| crystal | space group | system | theory | remark | result |
|---|---|---|---|---|---|
| inward migration of S at Si-terminated C49-TiSi2(021) | - | axes a < c < b, 1.2 S atoms/nm², from its most stable site up to 2.37 Å deep to that 2.37 to 4.73 Å deep | r2SCAN+rVV10 + harmonic transition-state theory on rescaled rev-vdW-DF2 geometries and vibrations | not checked against measurements; the real surface would probably be partly covered by its own adatoms; a host atom moved far off its site; metastable, as a structure with a displaced host atom lies over 1 eV lower | log10 k (k in s⁻¹) at 200 °C -20.8; log10 k (k in s⁻¹) at 300 °C -15.0; log10 k (k in s⁻¹) at 400 °C -10.9 |
| amorphous InGaZnO4 (cooled at 3 K/ps) | - | O atom (neighbours Ga at 1.81 Å (which has 5 O), Ga at 1.83 Å (3 O), In at 2.17 Å (5 O); 3.46 Å from the defect) at an O vacancy holding one H (charge -1; as H on metal; the missing O was bonded to 3 Ga; nearest metals Ga at 1.7 Å, Ga at 2.0 Å, Ga at 2.2 Å, Ga at 3.0 Å and Zn at 3.3 Å) | HSE06 on r2SCAN geometries | such values missed their lab check; a learned potential made the glass; metals trap two of the electrons, and in HSE06 such forms are almost never as stable as charge +1 | nuclear quadrupole coupling constant C_Q of ¹⁷O 4.33 MHz; quadrupole asymmetry parameter η 0.55 |
| short-circuited Rh(111)/wurtzite GaN(0001)/Rh(111) capacitor | - | monodomain ferroelectric 8 cation layers thick, fcc Rh constrained to its in-plane lattice, abrupt interfaces | PBEsol in Quantum ESPRESSO on r2SCAN+rVV10 geometries | the same calculation in HSE06 missed its lab check; in GaN, electron barriers came out too high and hole barriers too low | n-type SBH (polarization away from the interface) 0.98 eV; electron Schottky barrier height with polarization pointing toward the interface 1.15 eV; hole barrier Φh at the interface with negative bound polarization charge 0.94 eV; hole barrier Φh at the interface with positive bound polarization charge 0.77 eV |
| InAlP2 (space group P-4m2) in which Ge replaces 3.12% of the In atoms (3.4×10²⁰ cm⁻³) | - | ordered alloy supercell, periodic charge-neutral doping, pristine r2SCAN lattice constants, SOC not included | DFT (r2SCAN) | not checked against measurements | theoretical band centre of the majority-spin Ge s impurity band in the band gap above the VBM 1.61 eV; theoretical bottom of the majority-spin Ge s level in the gap above the valence band edge 1.33 eV; theoretical upper edge of the majority-spin Ge s in-gap level relative to the VBM 1.71 eV; occupation of the majority-spin Ge s level in the band gap 85 %; Ge-projected weight of the majority-spin Ge s level within the bandgap 27 % |
| bare Al(111) | - | surface Al atom (bonded to 6 Al, and to O of the adsorbate; 0.4 Å above the adsorbate-free surface's top heavy atom) beside intact adsorbed AlMe2(OiPr), coverage 0.91 per nm² | PBEsol ΔSCF on r2SCAN+rVV10 geometries | its lab check passed, but had no case like this | Al 2p3/2 core-level binding energy (CLBE, Fermi-level reference, aligned to one measured peak) 73.14 eV; Al 2p3/2 chemical shift referenced to the substrate's own Al 2p3/2 line 0.50 eV |
| heavily doped InSb (F-43m) with 6.25% substitution of Sb by O ([O] = 9.0×10²⁰ cm⁻³) | - | neutral dopant repeated periodically, cell clamped at the dopant-free r2SCAN+rVV10 lattice, SO coupling ignored | TASK on r2SCAN geometries | not checked against measurements; its carriers are neither clearly free nor bound | dopant-induced VB edge shift (host-core reference) -0.161 eV; retained spectral weight at the valence band maximum (VBM) 79 %; O-projected weight of the valence-band edge 1.6 % |
| the gas-phase protolysis TaHBr4 + H2 → TaH2Br3 + HBr | - | - | ωB97X-D3(BJ) | - | length of the first reactant's tantalum–bromine bond undergoing reaction 2.41 angstrom; MBO(Ta–Br) for the reacting bond in the first reactant 1.21; q_Hirshfeld(Ta) in the first reactant 0.47 e; second-reactant H-H bond length for the bond that reacts 0.76 angstrom; Mayer bond order (MBO) of the second reactant's reacting H–H bond 1.00 |
| ordered Hf0.5Zr0.5O2 | P21, no. 4 | In_Hf, ordered alloy | DD-RSH-CAM | this method missed its lab check | (+1/-1) transition level below the conduction band 5.05 eV |
| amorphous In-Ga oxide (In:Ga = 1:1) | - | Ga atom (bonded to 4 O; 3.70 Å from the defect) at interstitial H (charge +1; as a hydroxyl; nearest metals In at 2.7 Å, In at 2.7 Å, In at 2.8 Å, Ga at 3.0 Å and Ga at 3.4 Å) | LAK on r2SCAN geometries | such values missed their lab check; a learned potential made the glass | ⁷¹Ga QCC (C_Q) -17.7 MHz |
| anatase TiO2 | I41/amd, no. 141 | Sc_Ti, charge 0, spin 1/2, about C2v symmetry, nucleus: O with 3 Ti at 1.92 to 2.00 Å, 2.69 Å from the atom with the most spin, mean of 4 alike | hybrid DFT (HSE06) | a lower, rearranged state exists | isotropic hyperfine parameter a for ¹⁷O -9.37 MHz; ¹⁷O anisotropic HFCC A_aniso (A∥ = A_iso + 2A_aniso) -6.76 MHz; oxygen-17 quadrupole coupling constant (QCC) -1.20 MHz; η 0.86; spin density integrated over the atom's Voronoi cell 0.038 electrons; spin-up minus spin-down s occupation in the atom's PAW sphere 0.001 electrons |
| bare iridium (111) substrate | - | band of the Si-Cl stretch of Cl bonded to Ir and Si (mixed with the bend of IrH bonded to 9 Ir and Si; symmetric Ir-Si stretch of SiH bonded to Cl and two Ir; the lower in wavenumber of 2 such; one mode per cell) at the reacting site before the step SiH2Cl* → SiH2* + Cl* (earlier: SiH2Cl2 dissociates at its bond to Cl), simulation cell of 1.0 nm² | DFT (PBEsol) | not checked against measurements; one H had left the Si atom beforehand, which the equation doesn't show | absolute IR intensity A per cell (E-field perpendicular to the surface) 0.2 km/mol |
| GeH2(OH)-GeH3 + F⁻ + NH4⁺ in water, Ge-Ge bond cleavage (cluster model of germanium) | - | 3 extra explicit H2O, [preassociated etchant] = 1 M, associative mechanism | ωB97M-V/C-PCM//B3LYP-D4 | this method missed its lab check | ΔG of the reactant complex vs. separated reactants (25 °C) 28.8 kJ/mol; Gibbs free energy of the first intermediate (adduct) relative to the separated reactants at 25 °C 35.5 kJ/mol; G_rel of the second TS (Ge–Ge bond rupture, 25 °C, zero at the isolated reactants) 110.0 kJ/mol; relative Gibbs energy ΔG of INT2 (bond cleaved, incoming group bound to the central atom, 25 °C, separated reactants as zero) 105.5 kJ/mol; Gibbs free energy change at 25 °C from the isolated reactants to the third transition state (transfer of hydrogen) 118.6 kJ/mol; product-complex free energy at 25 °C, referenced to the free reactants 28.2 kJ/mol |
| the aqueous cleavage of the Ga-N bond of GaCl2(H2O)-NHGa(OH)2(H2O) (a cluster model of GaN) by H3PO4 | - | 3 further explicit waters, etchant at 1 mol/L, a path on which the metal first binds the new group | ωB97M-V/SMD//B3LYP-D4 | this method missed its lab check; the change with temperature is unreliable; the metal has fewer neighbors than in many solids, so may react far more easily than its film; the metal may hold too few waters; ωB97M-V's barriers on metals are below measured ones; forms with a further bridge, which can be much lower, were left out | Gibbs free energy barrier at 80 °C (largest rise from the reactants or any preceding minimum) 58.8 kJ/mol; log10 of the Eyring rate constant per bond (s⁻¹) at 80 °C and 1 M etchant 4.2; Gibbs free energy barrier at 160 °C (largest rise from the reactants or any preceding minimum) 68.8 kJ/mol; log10 of the Eyring rate constant per bond (s⁻¹) at 160 °C and 1 M etchant 4.7 |
| amorphous Ga-Zn oxide (Ga:Zn = 2:1) | - | Zn atom (bonded to 4 O; 3.34 Å from the defect) at interstitial H (charge +1; as a hydroxyl; nearest metals Ga at 2.4 Å, Zn at 2.5 Å, Ga at 2.5 Å, Ga at 2.6 Å and Zn at 3.3 Å) | LAK on r2SCAN geometries | such values missed their lab check; a learned potential made the glass; the sign means little, as η is near 1 | ⁶⁷Zn NMR quadrupolar coupling parameter C_Q -19.3 MHz |
| Au adatom at a close-packed V(110) step | - | - | transition-state theory on PBEsol | the same calculation in r2SCAN+rVV10 missed its lab check on barriers | single-path rate of terrace migration by hopping at 25 °C 4.1e+06 s⁻¹; single-path rate of terrace migration by hopping at 100 °C 5e+07 s⁻¹; single-path rate of terrace migration by hopping at 250 °C 8.7e+08 s⁻¹; single-path rate of terrace migration by hopping at 400 °C 4.2e+09 s⁻¹ |
| gas-phase dissociative ionization e⁻ + Si(nBu)Cl3 → SiCl3⁺ + nBu + 2 e⁻ | - | - | CCSD(T)//ωB97X-D3(BJ) | not checked against measurements | thermochemical threshold at 0 K 11.79 eV |
| the second transition state in the aqueous cleavage of the Si-N bond of SiF3-N(SiH3)2 (a cluster model of silicon nitride) by HF2⁻ | - | 1 further explicit water, etchant at 1 mol/L, associative path; at this point: Si-O forms and 2 H transfers | B3LYP-D4/C-PCM | - | Si(central)–N(leaving) bond length 1.810 angstrom; magnitude of the imaginary vibrational frequency 86 cm-1; interatomic distance r(Si-O) for the developing bond 2.903 angstrom; attack angle relative to the bond to the leaving group 83 degrees |
| amorphous In-Ga oxide (In:Ga = 1:2) | - | Ga atom (bonded to 4 O; 2.89 Å from the defect) at an O vacancy holding one H (charge -1; as H on metal; the missing O was bonded to 2 In and 1 Ga; nearest metals In at 1.6 Å, Ga at 1.8 Å, In at 2.5 Å, Ga at 3.1 Å and Ga at 3.3 Å) | DFT (r2SCAN) | not checked against measurements; a learned potential made the glass; metals trap two of the electrons, and in HSE06 such forms are almost never as stable as charge +1; without the cell's charged background, about 0.2 eV higher per unit of positive charge; with the core hole its sign may differ | initial-state Ga 1s core-level binding energy shift relative to the Ga average in the defect-free film 0.03 eV; initial-state Ga 1s core-level binding energy shift relative to the same atom in the defect-free structure -0.21 eV |
| SiH2I adsorbed on Si-terminated TaSi2(10-12) precovered with 7.9 CH3O per nm² | - | 1.53 nm² cell | rev-vdW-DF2 | the surface itself rearranges; the layer rearranges into a higher form than its reference, and a lower one may exist; the layer has a lower arrangement that the search missed; the search may have missed a lower arrangement of the layer; may include a further rebuilding of the surface | net atoms-in-molecules (AIM) charge of the adsorbate -0.55 e; work function change upon adsorption, ΔΦ 0.70 eV; largest harmonic frequency of the adsorbed species 2093 cm-1 |
| gaseous Nb(SH)4 | - | name: tetrakis(sulfanyl)niobium | binary-encounter-Bethe (BEB) theory on G0W0 levels//ωB97X-D3(BJ) | not checked against measurements | total electron ionization cross section at 8 eV 0.00490 Å²; total electron ionization cross section at 10 eV 0.295 Å²; total electron ionization cross section at 12 eV 1.94 Å²; total electron ionization cross section at 15 eV 5.66 Å²; total electron ionization cross section at 20 eV 11.3 Å²; total electron ionization cross section at 30 eV 18.1 Å² |
| reaction ScCp2Cl* → ScCpCl* + (Cp)* on Al/Sc-terminated Al3Sc(111) precovered with 10.3 H per nm² | - | A = 2.03 nm² | RPBE//rev-vdW-DF2 | DFT didn't follow the whole path; the clean surface's value is doubtful; it binds differently on the clean surface | ΔEa,app (covered − clean), with gas-phase reference states 1.08 eV |
| clean GaN(10-10) | - | surface Ga atom (bonded to 3 N, and to N of the adsorbate; level with the adsorbate-free surface's top heavy atom; Ga-N 1.91 to 1.96 Å, Ga-adsorbate N 2.03 Å) beside the adsorbed product of the step NH3 → NH2* + H* (NH3 dissociates at a bond to H), areal coverage of 1.01 per square nanometer | PBEsol ΔSCF on r2SCAN+rVV10 geometries | its lab check passed, but had no case like this; the product may have lower forms | Ga 2p3/2 chemical shift referenced to the substrate's own Ga 2p3/2 line 0.75 eV |
| hexagonal TaB2 | P6/mmm, no. 191 | vacancy-mediated migration of Na, occupying the Ta lattice site, associated with a missing Ta atom | RPBE on r2SCAN geometries | not checked against measurements; a structure wasn't relaxed in its final electronic state; activation energies built on it missed their lab check | migration energy in the (001) plane 6.39 eV; upper-bound activation energy for migration in three dimensions 8.29 eV; highest saddle-point energy for solute jumps, relative to the most stable solute–vacancy pair 3.20 eV |
| O vacancy near the amorphous ZrO2/amorphous Al2O3 interface | - | z = 3.2 Å into a-ZrO2 (z = 0 at interface 1), bonding neighbors: 3 Zr | hybrid DFT (HSE06) | one site in one model | total spin magnetization in charge state +2 0.00 Bohr magnetons; smallest Zr-Zr interatomic distance across the vacant site (charge state +2) 3.46 angstrom |